Computed values

We ran PBEsol + Landauer transport on the Ru-doped Σ9 (114)[1-10] symmetric tilt grain boundary in fcc Ir (substitutional solute on the Ir site, 0.8 atoms nm⁻²) (remark: the same calculation in r2SCAN missed its lab check on pure metals' clean boundaries; a lower structure may exist; the solute hardly binds there; the solute's site lies off the boundary plane; may not be converged) and found that its specific resistance added to the clean boundary's is 0.002 fΩ m², its specific resistance is 0.545 fΩ m², its mean electron reflection probability is 52.9 % and its Landauer conductance per area is 0.9708 ×10¹⁵ S/m².

When the Zn-doped Σ9 (114)[1-10] symmetric tilt grain boundary in fcc Cu (substitutional solute on the Cu site, 0.92 atoms nm⁻²) is calculated with LAK + Landauer transport (remark: the same calculation in r2SCAN missed its lab check on pure metals' clean boundaries; a lower structure may exist; may not be converged), the specific resistance added to the clean boundary's is 0 fΩ m², the specific resistance is 0.122 fΩ m², the mean electron reflection probability is 12.2 % and the Landauer conductance per area is 0.9926 ×10¹⁵ S/m².

We ran LAK + Landauer transport on the bcc W Σ3 (111)[1-10] symmetric tilt GB with Ti at the boundary (substitutional solute on the W site, 2.87 atoms nm⁻²) (remark: the same calculation in r2SCAN missed its lab check on pure metals' clean boundaries; the solute hardly binds there; the solute's site lies off the boundary plane; the functionals differ widely on the added resistance; may not be converged) and found that its specific resistance added to the clean boundary's is 0 fΩ m², its specific resistance is 1.68 fΩ m², its mean electron reflection probability is 55.3 % and its Landauer conductance per area is 0.3293 ×10¹⁵ S/m².